Computed values

CaAg4Bi2 (R-3m), neutral Bi interstitial, 28-atom cell, from the pure elements; PET-MAD-S 1.6 (machine-learned potential); energy of formation 1.81 eV
GeSi₂N₄ (#6), neutral vacant germanium site (VGe) (site 1 of 2), 28-atom cell, chemical potentials of the pure elements; DFT-PBE (remark: doubtful); energy of formation 8.96 eV
InGaAlSb3 (P3m1), neutral Al vacancy, 24-atom cell, from the pure elements; MACE-MPA-0 (machine-learned potential); energy of formation 1.70 eV
CdPb₂S₂Se (#156), neutral vacant sulfur site (VS) (next to 6 Pb), 24-atom cell, chemical potentials of the pure elements; DFT-PBE (remark: doubtful: it includes the strain energy of another functional's geometry); energy of formation 1.89 eV